{"formula": "Sn3S4Se2", "sg": "P3m1", "case": "(0001) plane strained biaxially by +2.4%", "xc": "LDA", "calculated smallest direct gap [eV]": 0.582}
{"formula": "ideal beta-cristobalite SiO2", "case": "+1.2% uniaxial strain parallel to [111]", "xc": "Vashishta (force field)", "lowest zone-centre optic mode frequency (negative when imaginary) [cm⁻¹]": -151.2}
{"formula": "TiWO5 (titanium tungsten oxide)", "sg": "I4mm", "xc": "LDA", "remark": "doubtful", "directionally averaged hole effective mass (harmonic mean) [m_e]": 1.384}
{"formula": "diamond cubic Si", "xc": "spline MEAM (force field)", "empirically estimated Vickers hardness [GPa]": 7.276, "isotropic aggregate VP [km s⁻¹]": 8.388, "polycrystalline transverse sound velocity [km s⁻¹]": 4.548, "θD from the mean sound velocity [K]": 556.5, "measured": "Knoop hardness 1150 kgf/mm², or 11.28 GPa (cubic, 298 K), longitudinal speed of sound 9.2 km/s, transverse speed of sound 5.35 km/s (298 K, isotropic average from elastic moduli), Debye temperature 640 K (diamond, 300 K)"}
{"formula": "TiSiC2", "sg": "P3m1", "case": "-1% uniaxial strain along [0001]", "xc": "PBEsol", "average Poisson strain [%]": 0.287}
{"formula": "Hf2ZrTiSi4", "sg": "Pm", "case": "+0.75% biaxial strain in the (100) plane", "xc": "PBEsol", "N(E) within ~0.2 eV of EF [states/eV per atom]": 0.260, "strain energy [meV/atom]": 1.769, "direction-averaged in-plane stress σip (positive for tension) [GPa]": 2.385}
{"formula": "ordered Ge0.25Si0.75O2", "sg": "Pmmm", "case": "+2.4% biaxial strain in (001), no Poisson relaxation", "xc": "rigid-ion Morse (force field)", "strain energy [meV/atom]": 22.60, "direction-averaged in-plane stress σip (positive for tension) [GPa]": 16.51}
{"formula": "MnCoPtNi", "sg": "Pmmm", "case": "+1.5% biaxial strain in the (001) plane", "xc": "SevenNet-0 (machine-learned potential)", "V/N [Å3/atom]": 12.7}